PtAl in I41/amd by WC -> density of states within about 0.2 eV of the Fermi level 0.194 states/eV per atom, mean Fermi velocity 9.935 10⁵ m/s
ZrOs in Pm-3m by PBE -> density of states within about 0.2 eV of the Fermi level 0.199 states/eV per atom
CuAl in P2/m, on the lattice of AgAl by SCAN -> density of states within about 0.2 eV of the Fermi level 0.377 states/eV per atom
breithauptite (nickel antimonide), pressure: 20 GPa by r²SCAN -> density of states within about 0.2 eV of the Fermi level 0.346 states/eV per atom, mean Fermi velocity 7.905 10⁵ m/s, Drude plasma energy (mean over directions) 6.961 eV, Drude plasma energy (in the basal plane) 7.162 eV, Drude plasma energy (along c) 6.541 eV, resistivity times mean free path, ρλ (mean over directions) 9.928 10⁻¹⁶ Ω m²
B2 titanium aluminide by PBEsol -> density of states within about 0.2 eV of the Fermi level 1.159 states/eV per atom, mean Fermi velocity 2.723 10⁵ m/s, Drude plasma energy (mean over directions) 4.322 eV, resistivity times mean free path, ρλ (mean over directions) 8.302 10⁻¹⁶ Ω m²
θ-tantalum nitride in P-6m2 by r²SCAN -> density of states within about 0.2 eV of the Fermi level 0.028 states/eV per atom
rock-salt tin arsenide by PBEsol -> density of states within about 0.2 eV of the Fermi level 0.311 states/eV per atom, mean Fermi velocity 15.12 10⁵ m/s, Drude plasma energy (mean over directions) 8.917 eV, resistivity times mean free path, ρλ (mean over directions) 9.245 10⁻¹⁶ Ω m²
WSi in P-6m2 by LDA -> density of states within about 0.2 eV of the Fermi level 0.322 states/eV per atom, mean Fermi velocity 5.034 10⁵ m/s